Calculated properties

LDA run on ilmenite-type SnZnO3 (remark: doubtful: it includes the strain energy of another functional's geometry) finished: energy per atom referenced to the R32 structure = -3.19 meV per atom